tetragonal ThOTe (thorium oxytelluride) (space group P4/nmm)
functional: DFT-PBEsol
formation energy from the elements: -2.67 eV/atom

orthorhombic ZrZnGaAl (space group Pmmm)
functional: DFT-r2SCAN
formation energy from the elements: -0.52 eV/atom